{"compound": "WS2 (tungsten(IV) sulfide)", "system": "sheet", "method": "GGA-PBE", "remark": "without LO-TO splitting", "highest-frequency Γ mode without LO–TO splitting [cm^-1]": 428}
{"compound": "HfSSe", "space_group": "P-3m1", "system": "P-3m1 site ordering, fraction of unlike pairs = 38%", "method": "optB88-vdW", "heat of formation [eV per atom]": -1.66}